* decomposition of surface-bound MoOI2 to surface-bound MoI2 and oxygen adatom on Mo(111): rev-vdW-DF2 (remark: this method puts whole depositions too far uphill; a bond is so stretched that an adsorbate may be little more than its pieces) reaction energy E_rxn, non-interacting separate adsorbates 0.08 eV
* Si3N4 (P63/m), β-Si3N4-type structure, in tension along [2-1-13], other stresses relaxed: RPBE true axial stress σt under 1% tensile strain 2.86 GPa, true axial stress σt under 2.5% tensile strain 7.15 GPa, true axial stress σt under 5% tensile strain 14.2 GPa, true axial stress σt under 7.5% tensile strain 20.9 GPa, true axial stress σt under 10% tensile strain 27.2 GPa, true axial stress σt under 12.5% tensile strain 32.8 GPa